DFT results

SiH3 on Ni-terminated δ-Ni2Si(100) (b < a < c setting) with 5.7 CO nm⁻² preadsorbed, 1.05 nm² cell / rev-vdW-DF2 (remark: the layer rearranges into a higher form than its reference, and a lower one may exist) / nearest-neighbour Si_ads–Ni_surf distance: 2.29 Å / nearest-neighbour H_ads–Ni_surf distance: 1.62 Å / longest Si-H bond length in the adsorbate: 1.67 Å